First-principles data

crystal & case & theory & remark & result \\
\hline
gaseous GaFBr & name: bromofluorogallium & G0W0@ωB97X-D3(BJ)//ωB97X-D3(BJ) & not checked against measurements & IE of occupied level 13, numbered from the top with degenerate levels merged 35.4 eV \\
gaseous WCl5(NCMe) & name: (acetonitrile)pentachlorotungsten & G0W0@ωB97X-D3(BJ)//ωB97X-D3(BJ) & not checked against measurements & IE of occupied level 13, numbered from the top with degenerate levels merged 14.4 eV; IE of occupied level 14, numbered from the top with degenerate levels merged 14.6 eV; IE of occupied level 15, numbered from the top with degenerate levels merged 17.2 eV; IE of occupied level 16, numbered from the top with degenerate levels merged 17.5 eV; IE of occupied level 17, numbered from the top with degenerate levels merged 19.0 eV; IE of occupied level 18, numbered from the top with degenerate levels merged 24.0 eV \\
gaseous Rh(OAc)3 & name: tris(acetato)rhodium & G0W0@ωB97X-D3(BJ)//ωB97X-D3(BJ) & not checked against measurements & IE of occupied level 13, numbered from the top with degenerate levels merged 16.5 eV; IE of occupied level 14, numbered from the top with degenerate levels merged 16.9 eV; IE of occupied level 15, numbered from the top with degenerate levels merged 18.5 eV; IE of occupied level 16, numbered from the top with degenerate levels merged 24.4 eV; IE of occupied level 17, numbered from the top with degenerate levels merged 30.3 eV; IE of occupied level 18, numbered from the top with degenerate levels merged 33.5 eV \\
gaseous CuCp(PF3) & name: (cyclopentadienyl)(trifluorophosphine)copper & G0W0@ωB97X-D3(BJ)//ωB97X-D3(BJ) & not checked against measurements & IE of occupied level 13, numbered from the top with degenerate levels merged 17.8 eV; IE of occupied level 14, numbered from the top with degenerate levels merged 19.1 eV; IE of occupied level 15, numbered from the top with degenerate levels merged 19.8 eV; IE of occupied level 16, numbered from the top with degenerate levels merged 22.3 eV; IE of occupied level 17, numbered from the top with degenerate levels merged 23.0 eV; IE of occupied level 18, numbered from the top with degenerate levels merged 26.8 eV \\